First-principles data

amorphous InGaZnO4 of low density (5.24 g/cm³), O atom (bonded to 1 In, 1 Ga and 1 Zn; 2.84 Å from the defect) at interstitial H (charge -1; as a hydroxyl; nearest metals Zn at 2.5 Å, In at 2.5 Å, In at 2.6 Å, Zn at 2.6 Å and In at 3.6 Å) by r2SCAN (remark: such values missed their lab check; a learned potential made the glass; metals trap two of the electrons, and in HSE06 such forms are almost never as stable as charge +1; includes a lasting rearrangement of the glass) → ¹⁷O QCC (C_Q) 4.73 MHz, electric-field-gradient (EFG) asymmetry η 0.10